First-principles data

Formula  Space group  System  Theory  Ionization potential [eV]
La3AlTiS7  P63  (10-11) surface, ending in half a plane of S over S, from the bulk band edges  DFT-r2SCAN  4.3
Ba₄Fe₃Se₁₀  P2₁/c, monoclinic  (010) slab, terminated by Se over a half-occupied layer of Fe, Se, Se, Ba, Ba and Fe, from the bulk band edges  r2SCAN+rVV10  4.8
Mg₂VN₃  C2/c, monoclinic  (111) slab, terminated by N over Mg₂VN₂, from the bulk band edges  DFT-HSE06  4.2
MgGa₂V₃O₈  C2/m, monoclinic  (100) slab, terminated by Ga over V₂O₄, from the bulk band edges  DFT-HSE06  4.8